| crystal | case | functional | remark | result |
|---|---|---|---|---|
| the reaction CO2* → CO* + O* on Al/Co-terminated CoAl(110) | - | optB88-vdW//rev-vdW-DF2 | the same calculation in rev-vdW-DF2 missed its lab check | activation energy (E_a) relative to the adsorbed reactant state 0.22 eV; E_a,app (from the gas-phase reactant) -0.70 eV |
| reaction Al(CH3CH(CH2)CH3)2(Cp)* → Al(CH3CH(CH2)CH3)(Cp)* + CH3CH(CH2)CH3* on Al-terminated γ-TiAl(110) | - | rev-vdW-DF2 | this method missed its lab check; the saddle has no imaginary mode on a rigid slab | activation energy (E_a) relative to the adsorbed reactant state 0.02 eV; E_a,app (from the gas-phase reactant) -0.87 eV |
| dissociation of adsorbed CH3CH(CH2)CH3 into adsorbed CH3C(CH2)CH3 and H on the Al/Ir-terminated IrAl(110) surface | - | optB88-vdW//rev-vdW-DF2 | the same calculation in rev-vdW-DF2 missed its lab check | activation energy (E_a) relative to the adsorbed reactant state 0.55 eV |
| the reaction Ti(NH2)(HI)I3* → Ti(NH2)I3* + HI* on N/Ti-terminated TiN(100) | - | r²SCAN+rVV10//rev-vdW-DF2 | the same calculation in rev-vdW-DF2 missed its lab check; a pose with a barely broken bond is lower; the path may rise further; only an estimate, as no saddle converged | activation energy (E_a) relative to the adsorbed reactant state 0.01 eV |
| reaction AlCpCl2* → AlCl2* + (Cp)* on Al/Rh-terminated RhAl(110) | - | optB88-vdW//rev-vdW-DF2 | the same calculation in rev-vdW-DF2 missed its lab check | activation energy (E_a) relative to the adsorbed reactant state 0.24 eV; E_a,app (from the gas-phase reactant) -2.30 eV |
| the reaction cyclo[CH(SiCl2)CHCHCHCH]* → cyclo[CH(SiCl)CHCHCHCH]* + Cl* on Ru/Si-terminated CsCl-type RuSi(110) | - | optB88-vdW//rev-vdW-DF2 | the same calculation in rev-vdW-DF2 missed its lab check | activation energy (E_a) relative to the adsorbed reactant state 0.67 eV |
| Zn(C2H5)2(ads) → Zn(C2H5)(ads) + C2H5(ads) on Zn-covered Ir(111), initial Zn coverage 15.5 atoms nm⁻² | cell cross-section 1.03 nm^2 | rev-vdW-DF2 | this method missed its lab check on clean surfaces' barriers | activation energy (E_a) relative to the adsorbed reactant state 0.16 eV; E_a,app (from the gas-phase reactant) -0.30 eV; TS energy shift, covered minus clean surface, gas-referenced 1.54 eV |
| reaction Ru(C2H5)Cp(CO)* → Ru(C2H5)(CO)* + (Cp)* on Ru(0001) | - | RPBE//rev-vdW-DF2 | DFT didn't follow the whole path | activation energy (E_a) relative to the adsorbed reactant state 0.68 eV |
| the reaction Mo((CH3)3CN)2(N(CH3)2)2* → Mo((CH3)3CN)2(CH3NCH2)(N(CH3)2)* + H* on Mo(110) precovered with 1.1 (CH3)3CN per nm² | 1.75 nm² cell | RPBE//rev-vdW-DF2 | an adsorbed state may be short-lived; the reactant is unbound in this method, so this means little | activation energy (E_a) relative to the adsorbed reactant state 0.36 eV |
| dissociation of adsorbed COOH into adsorbed CO2 and H on the Co/Si-terminated CoSi(100) surface | - | RPBE//rev-vdW-DF2 | - | activation energy (E_a) relative to the adsorbed reactant state 1.21 eV |
| reaction Rh(acac)(cod)* → Rh(cod)* + acac* on Rh(111) precovered with 5.1 H per nm² | 1.57 nm² cell, acac: acetylacetonate, cod: 1,5-cyclooctadiene | RPBE//rev-vdW-DF2 | DFT didn't follow the whole path; an earlier saddle may be higher; the reactant is unbound in this method, so this means little | activation energy (E_a) relative to the adsorbed reactant state 0.24 eV |
| dissociation of adsorbed SiH2N(CH3)2 into SiHN(CH3)2* and H* on Si-terminated NiSi2(111) | - | optB88-vdW//rev-vdW-DF2 | the same calculation in rev-vdW-DF2 missed its lab check | activation energy (E_a) relative to the adsorbed reactant state 0.71 eV |
| SiCl2N(CH3)2* decomposition to N(CH3)2* + SiCl2* on an Ni-terminated δ-Ni2Si(100) slab with axes labelled so that b < a < c | - | rev-vdW-DF2 | this method missed its lab check | activation energy (E_a) relative to the adsorbed reactant state 1.14 eV |
| decomposition of surface-bound Al(CH3O)Cl2 to surface-bound AlCl2 and CH3O on aluminum-terminated Al3Ta(110) | - | r²SCAN+rVV10//rev-vdW-DF2 | the same calculation in rev-vdW-DF2 missed its lab check | activation energy (E_a) relative to the adsorbed reactant state 1.04 eV; E_a,app (from the gas-phase reactant) -1.98 eV |
| reaction Sc(acac)* → Sc* + acac* on Sc/Si-terminated ScSi(010) (axes c < a < b) | acac: acetylacetonate | rev-vdW-DF2 | this method missed its lab check; the program warned about an electronic state | activation energy (E_a) relative to the adsorbed reactant state 2.51 eV |
| the reaction SiH2* → SiH* + H* on Si-terminated TiSi(210) (axes b < c < a) | - | r²SCAN+rVV10//rev-vdW-DF2 | the same calculation in rev-vdW-DF2 missed its lab check | activation energy (E_a) relative to the adsorbed reactant state 0.66 eV |